DFT results

SnHgCs2Te4 (I-42m) by PET-OMat-S (machine-learned potential) -> elastic stiffness c44 3.04 GPa, ν (Hill average) 0.322, polycrystalline longitudinal elastic wave velocity v$_l$ 1.915 km/s, polycrystalline transverse sound velocity 0.981 km/s, Debye temperature (elastic) 93.87 K
cubic V$_{12}$Ga$_2$NiPd (Fm$\bar{3}$, cubic) by PBEsol -> net spin moment 0.11 μ_B/atom
BaBi2O6 (P-31m), (11-20) surface, 11.2 Å film by r2SCAN -> ionization energy 7.26 eV
rhombohedral B$_5$P$_2$AsSb$_2$(11$\bar{2}$0) surface (R3m, rhombohedral), 6.9 Å thick film by PBEsol -> surface formation energy 1.35 J/m2
RbLiCl2 (P4/nmm) by PET-OMat-S (machine-learned potential) (remark: doubtful: the cell is unstable against strain in DFT) -> elastic stiffness c11 22.25 GPa, elastic stiffness c12 30.79 GPa, elastic stiffness c13 5.45 GPa, elastic stiffness c33 33.37 GPa, elastic stiffness c44 5.60 GPa
trigonal ordered Mg$_{0.5}$Cd$_{0.25}$Hg$_{0.25}$Se (P3m1, trigonal) by r2SCAN -> orientationally averaged effective hole mass (harmonic average) 0.287 mₑ
orthorhombic FeB (Cmcm, orthorhombic), Sb incorporated on the Fe sublattice (Sb$_{\mathrm{Fe}}$), site fraction 1/12 by PBEsol+DMFT -> largest lasting magnetic moment of any d shell in the paramagnetic regime 1.043 μB, largest instantaneous d-shell moment m$_{inst}$ 1.961 μB
D022 TaAl$_3$ (I4/mmm, tetragonal), Be incorporated on the Al sublattice (Be$_{\mathrm{Al}}$) (site 1 of 2), 6.67% Be-doped by r2SCAN -> electronic density of states near the Fermi level (within about 0.4 eV) 0.204 states/eV per atom